Computed values

Q: What does rev-vdW-DF2//r²SCAN+rVV10 give for acetic acid adsorbed on bare β-Si3N4(0001) (coverage 0.67 per nm², reacted: split into C2H3O (on N and Si) and OH (on Si), 1 C-O bond opened) (remark: not checked against measurements; the surface is metastable, as it has a lower form; other products may be lower)?
A: The ΔE_ads, reactive, from the gas phase (exothermic < 0) is -5.60 eV.

Q: What does r²SCAN+rVV10 give for Co(CO)3(NO) on Si(100)(2×1) with a single OH and a single H on each dimer, the OH groups aligned on one side of the row (coverage 0.85 per nm², reacted: CoC3HNO4 (with H from the surface, on Si)) (remark: not checked against measurements; other products may be lower)?
A: The ΔE_ads, reactive, from the gas phase (exothermic < 0) is -1.89 eV.

Task: estimate the r²SCAN+rVV10 result for HCHO on hydroxylated anatase TiO2(001) with 4.7 terminal OH per nm² (coverage 0.78 per nm², reacted: CH3O2 (with OH from the surface, on Ti)) (remark: not checked against measurements; the real surface's reconstruction is left out; other products may be lower).
Answer: ΔE_ads, reactive, from the gas phase (exothermic < 0) -1.13 eV

Q: What does HSE06-D3//r²SCAN+rVV10 give for Hf(NEtMe)4 adsorbed on amorphous SiO2 with 4.1 OH per nm² (coverage 0.69 per nm², reacted: HfC12H33N4 (with H from the surface, on O)) (remark: the same calculation in r2SCAN+rVV10 missed its lab check; one small patch, and a learned potential made the glass; the surface is metastable, as it has a lower form; other products may be lower)?
A: The ΔE_ads, reactive, from the gas phase (exothermic < 0) is -2.69 eV.